crystal, symmetry, system, method, remark, result
baddeleyite-type hafnium oxide, -, "substitutional N on the O site, charge +2, spin 1/2, on the O site with 3 Hf at a mean 2.08 Å, about C1 symmetry, nucleus: Hf with 6 O at 2.03 to 2.28 Å and 1 N at 2.14 Å, 2.14 Å from the atom with the most spin", DD-PBE0 on HSE06 geometries, -, net spin on the atom (in its Voronoi cell) -0.005 electrons
gas-phase conversion of GaF3 to Ga(CH3O)F2 via protonolysis by CH3OH with release of HF, -, -, PBE0-D3(BJ)//ωB97X-D3(BJ), -, reaction enthalpy at 298 K 17.9 kJ/mol
the reaction CH2C(O)O* + O* → CHC(O)O* + OH* on Ir(111), -, -, r2SCAN+rVV10//rev-vdW-DF2, the same calculation in rev-vdW-DF2 missed its lab check, activation barrier from the separately adsorbed reactants 1.65 eV
t-phase ZrO2 (space group P42/nmc) with 3.12 cation% Zn and 3.12 cation% Mo, -, "stress-free, one quasi-random Zr30ZnMoO64 cell", r2SCAN+rVV10, -, mean Bader charge of Zn 1.40 e; mean Bader charge of Zr 2.70 e; mean Bader charge of Mo 2.82 e; mean Bader charge of O -1.33 e
tetragonal-phase (P4mm) BaTiO3(001) with MoO2-terminated SrMoO3(001) top and bottom contacts shorted together, -, "17 cation planes thick, ending in BaO, cubic perovskite SrMoO3 strained to fit the film, abrupt single-domain model", LDA on r2SCAN+rVV10 geometries, "the same calculation in r2SCAN+rVV10 missed its lab check; carriers spilled into the film in r2SCAN+rVV10, so barriers and fields reflect a pinned band edge, not the interface; includes any change in the interface's bonding", change in the electron barrier on polarization switching (pointing away from the electrode minus toward it) 0.48 eV
gaseous TiMe2, -, name: dimethyltitanium, CCSD(T)//ωB97X-D3(BJ), not checked against measurements, vertical ionization energy 6.88 eV; adiabatic ionization energy 6.72 eV; vertical electron affinity 0.58 eV; adiabatic electron affinity 0.64 eV; anion vertical detachment energy 0.63 eV
InGaZnO4 in a low-density amorphous state at 5.24 g/cm³, -, "Ga atom (bonded to 4 O at 1.82 to 1.90 Å), defect-free, quenched sample 6", r2SCAN with semicore states, such values missed their lab check; a learned potential made the glass, quadrupole coupling C_Q of ⁷¹Ga -20.4 MHz
"clean Si0.5Ge0.5(001)-2×1, strained to the lattice of Si (−2.0%)", -, "reaction AsH3(g) → AsH2* + H* (dissociative adsorption; AsH2 goes to the Ge atom and H to the Si atom) at the two atoms of one dimer (bare Si and bare Ge), 2.36 nm² cell", HSE06-D3(BJ)//r2SCAN+rVV10, not checked against measurements; one random arrangement of the alloy, reaction energy (from the separated reactants to the product) -2.27 eV
fluorinated rutile TiO2(110) surface with 5.2 terminal and 5.2 bridging F atoms per nm², -, "etch step *TiF + *O + HF(g) + HF(g) → *TiF-F + *O-H + HF(g) (HF splitting its H-F bond over TiF and O, with a second HF as the proton's relay), 1.15 nm² cell", ωB97M-V//r2SCAN+rVV10, "not checked against measurements; other bonds change too; sensitive to the slab's thickness; the surface is metastable, as it has a lower form", "reaction energy (from the separated reactants to the separated products, at the best site found) 0.14 eV"
tetragonal Re2Al, I4/mmm, off-center C_Al, LAK + defect scattering theory, not checked against measurements; spin-orbit coupling would change it, residual resistivity in the dilute limit (averaged over directions) 18.0 μΩ cm per at.%
a-In-Ga-O (cation ratio In:Ga = 1:5), -, "O atom (bonded to 3 Ga at 1.84 to 1.95 Å) (the lower in coupling of 2 such), defect-free, quenched sample 2", r2SCAN, such values missed their lab check; a learned potential made the glass, quadrupole coupling C_Q of ¹⁷O 4.84 MHz; field-gradient asymmetry η 0.59
the gas-phase ion-pair formation e⁻ + Co(CO)2(NO)(NH3) → Co(CO)2(NO)⁻ + NH3⁺ + e⁻, -, -, r2SCAN-D4//ωB97X-D3(BJ), not checked against measurements, thermochemical threshold energy at 0 K 9.00 eV
adlayer of Cp on Si-terminated TiSi(210) (axes b < c < a), -, 1.95 nm² cell, RPBE//rev-vdW-DF2, not checked against measurements, "mean formation energy per adsorbate (0.5 per nm², against CH4(g) and H2(g)) 6.10 eV; mean formation energy per adsorbate (1.0 per nm², against CH4(g) and H2(g)) 6.10 eV; mean formation energy per adsorbate (1.5 per nm², against CH4(g) and H2(g)) 6.17 eV; mean formation energy per adsorbate (2.1 per nm², against CH4(g) and H2(g)) 6.21 eV; mean formation energy per adsorbate (2.6 per nm², against CH4(g) and H2(g)) 6.45 eV"
pristine W(100), -, "one impact of a neutral 25 eV He atom, incident along the normal, on a line that passes 1.46 Å from W at the top and 1.59 Å from W at the top, slab at 0 K", r2SCAN molecular dynamics, "not checked against measurements; one trajectory, not a mean", kinetic energy of the reflected He 13.77 eV; share of its energy that the reflected He keeps 55.1 %; exit angle of the reflected He (from the normal) 42 degrees; scattering angle of the reflected He (from its incident direction) 138 degrees
gaseous AlMe(NMe3)⁺, -, "doublet, cation of: methyl(trimethylamine)aluminium", ωB97X-D3(BJ), -, zero-point energy 4.350 eV
amorphous InGaZnO_x (In/Ga/Zn molar ratio 1/1/4), -, "O atom (bonded to 2 In and 2 Zn; to 2 In and 1 Zn without the defect; 2.69 Å from the defect) at interstitial H (charge -1; as H on metal; nearest metals Zn at 1.7 Å, In at 1.9 Å, Zn at 2.5 Å, In at 2.9 Å and Zn at 3.2 Å)", LAK on r2SCAN geometries, such values missed their lab check; a learned potential made the glass; usually not the lowest form at this charge, quadrupole coupling C_Q of ¹⁷O -1.88 MHz
gaseous EtCp, -, name: ethylcyclopentadienyl radical, B2GP-PLYP-D3(BJ)//ωB97X-D3(BJ), a ground state's spin is unsure, adiabatic ionization energy 7.81 eV
L12 HfRh3, -, -, r2SCAN + Boltzmann transport with electron-phonon scattering, this method missed its lab check, "phonon-limited resistivity at 295 K 11.2 μΩ cm; electron mean free path at 295 K, as ρλ over the phonon-limited resistivity 6.65 nm"
gaseous vtms, -, "vtms: vinyltrimethylsilane, SiC5H12", PBE0-D3(BJ), -, dipole moment 0.17 D; HOMO energy -7.61 eV; calculated HOMO-LUMO gap 7.38 eV; zero-point energy 402.2 kJ/mol; standard entropy at 298 K 394 J/(mol K)
neon–scandium neutral-atom pair in isolation, -, "lowest electronic state found, relative to the separate atoms", scalar-relativistic Hartree-Fock, not checked against measurements, interaction energy (1.5 Å apart) 6.533 eV; interaction energy (1.6 Å apart) 4.311 eV; interaction energy (1.8 Å apart) 2.009 eV; interaction energy (2 Å apart) 1.095 eV; interaction energy (2.2 Å apart) 0.713 eV; interaction energy (2.4 Å apart) 0.501 eV
Al-doped rutile TiO2 with 2 Al replacing Ti and 1 O vacancy per 24 formula units, -, "lowest arrangement found, stress-free", PBEsol, not checked against measurements, energy relative to 0.917 rutile TiO2 + 0.042 corundum Al2O3 67.4 meV per formula unit
Si(110) with chlorine termination, -, "reaction AsH3(g) + Cl* → AsH2* + HCl(g) (exchange with a surface group; the two bonds swap partners) at a surface Si atom, 1.25 nm² cell", RPBE//r2SCAN+rVV10, not checked against measurements; includes a rearrangement after desorption; includes the strain of a crowded layer, "overall barrier (largest rise from any state to a later one, desorption included) 4.13 eV"
beta-Si3N4, P63/m, "interstitial H next to interstitial O, charge 0, spin 1/2, about C1 symmetry, nucleus: Si with 4 N at 1.72 to 1.74 Å, 3.04 Å from the atom with the most spin", HSE06, this charge is never the stable one; the isotropic part lacks core polarization, isotropic ²⁹Si hyperfine coupling a 2.22 MHz; axial ²⁹Si hyperfine coupling b (A∥ = a + 2b) -0.41 MHz
hexagonal ruthenium (Ru), P63/mmc, "slip by 1/3[1-100] on the (0001) plane, under 3% compressive strain along the plane's normal, counting the work against that constant stress", RPBE on r2SCAN geometries, not checked against measurements, unstable stacking fault energy (relaxed only along the normal) 1150 mJ/m²; fault energy after the whole slip (relaxed only along the normal) 765 mJ/m²